First-principles data

Cl substituting for Si at the Σ3 (112)[1-10] symmetric tilt grain boundary in fluorite CoSi2, 0.96 solute atoms per nm² by PBEsol + Landauer transport (remark: the same calculation in r2SCAN missed its lab check on pure metals' clean boundaries; may not be converged) => specific resistance added to the clean boundary's -0.37 fΩ m², specific resistance 1.24 fΩ m², mean electron reflection probability 50.3 %, Landauer conductance per area 0.4064 ×10¹⁵ S/m²
wurtzite GaN with Sc on 45.8% of the cation sites, stress-free, one quasi-random Ga26Sc22N48 cell by HSE06 (remark: the same calculation in r2SCAN+rVV10 missed its lab check) => optical permittivity perpendicular to c 5.43, optical permittivity along c 5.61
amorphous mixed oxide of indium, gallium and zinc in the atomic proportions 4:2:3, In atom (with a share of the trapped electrons; neighbours O at 2.04, 2.13, 2.21 and 2.25 Å; nearest metal In at 2.81 Å; 2.24 Å from the defect) at an O vacancy (charge 0; the missing O was bonded to 4 In; nearest metals In at 2.2 Å, In at 2.2 Å, In at 2.4 Å, In at 2.4 Å and In at 3.1 Å) by r²SCAN ΔSCF (remark: not checked against measurements; a learned potential made the glass) => core-level In 3d binding-energy shift (relative to its element's mean in the defect-free film) -0.29 eV
clean W(110) surface, C atom (bonded to H and 2 C, and to W of the surface; one of 3 alike) of intact adsorbed aniline, coverage 0.88 per nm² by r²SCAN on r²SCAN+rVV10 geometries => Bader charge of C (ground state) -0.23 e, Bader charge of C (with the core hole, counting its charge) -1.22 e, adsorbate's gain of Bader electrons with the core hole (which overstates the charge transfer) 0.85, range of the initial-state C 1s shifts over the like atoms (highest less lowest) 0.32 eV
the aqueous oxidation of the Si-H bond of Si(GeH3)(SiH3)2-H (a cluster model of SiGe) by HO2⁻, 3 further explicit waters, etchant at 1 mol/L, multistep oxidation by r²SCAN-D4/SMD//B3LYP-D4 (remark: this method missed its lab check; the change with temperature is unreliable) => log10 of the Eyring rate per bond in s⁻¹ (80 °C, 1 mol/L of etchant) 5.0
amorphous In2O3, In atom (bonded to 5 O at 2.06 to 2.32 Å), defect-free, quenched sample 3 by r²SCAN with semicore states (remark: such values missed their lab check, which had only other elements; a learned potential made the glass) => quadrupole coupling C_Q of ¹¹⁵In -191 MHz
the reaction Al(C2H5)F* → AlF* + C2H5* on Al/Ir-terminated IrAl(110) by optB88-vdW//rev-vdW-DF2 (remark: this method puts whole depositions too far uphill) => reaction energy (each species adsorbed separately) 0.07 eV
Ta$_{39}$Al$_{14}$N$_{47}$ (amorphous), without spin, neighbours within 0.45 Å of the summed covalent radii by r2SCAN (remark: a learned potential made the glass) => mean Al-Al distance 2.68 Å, mean Al-N distance 1.92 Å, mean Al-Ta distance 3.00 Å, mean N-Ta distance 2.18 Å, mean Ta-Ta distance 3.15 Å
the gas-phase ion-pair formation e⁻ + Hf(NMe2)3 → Hf(NMe2)2⁺ + NMe2⁻ + e⁻ by r²SCAN-D4//ωB97X-D3(BJ) (remark: not checked against measurements) => thermochemical threshold energy at 0 K 8.96 eV
polar orthorhombic (Pca21) Hf0.5Zr0.5O2 with Ce on 6.25% of the cation sites, stress-free, one quasi-random Hf15Zr15Ce2O64 cell, single domain, axis 1 the long one and 3 along the polarization as counted from fluorite by r²SCAN+rVV10 (remark: not checked against measurements) => piezoelectric constant e33 -1.61 C/m², piezoelectric constant e31 -1.58 C/m², piezoelectric constant e32 -1.68 C/m², piezoelectric constant e15 -0.21 C/m², piezoelectric constant e24 0.68 C/m²
ZrHfO$_4$ in Pc, Mn atom occupying a Hf lattice site, net spin 4 μB at charge -1 and 5 μB at charge -2 by r2SCAN (remark: the host also self-traps holes; such barriers missed their lab check, and real ones can be far lower) => Marcus capture barrier (hole capture at charge -2) 0.24 eV
o-HfO$_2$(100)/a-Al$_2$O$_3$ heterostructure, mean line of the regular Hf atoms inside the orthorhombic HfO2 in a stack by PBEsol ΔSCF on HSE06 geometries (remark: one small model of the interface) => difference of the Hf 4f binding energy from that of gaseous HfF4 (the solid's counted from the valence band maximum of orthorhombic HfO2, and the gas's from the vacuum level) -10.54 eV